Calculated properties

DFT (r2SCAN) predicts that a neutral Mg-on-Zr antisite defect (Mg(Zr)) in MgZr3N [Pm-3m] (35 atoms/cell) has a mean radial displacement of the defect's first coordination shell (positive outward) of -0.091 angstrom and a largest displacement of a host atom of 0.091 angstrom. DFT (r2SCAN) predicts that a neutral vacant Mo site (Va(Mo)) in Mo3S3Br [R-3] (28 atoms/cell) has a mean radial displacement of the defect's first coordination shell (positive outward) of -0.048 angstrom and a largest displacement of a host atom of 0.289 angstrom. DFT (r2SCAN) predicts that a neutral Ru-on-Y antisite defect (Ru(Y)) (next to 6 Rh and 2 Ru) in Y6RuRh5 [Cmmm] (36 atoms/cell) has a mean radial displacement of the defect's first coordination shell (positive outward) of -0.066 angstrom and a largest displacement of a host atom of 0.209 angstrom. DFT (r2SCAN) predicts that a neutral vacant Te site (Va(Te)) in Sc2BiTe [R-3m] (28 atoms/cell) has a mean radial displacement of the defect's first coordination shell (positive outward) of -0.008 angstrom and a largest displacement of a host atom of 0.024 angstrom.